[r2SCANh] Ag16BiAl15Se8S24 (P1): formation energy per atom = -0.9 eV per atom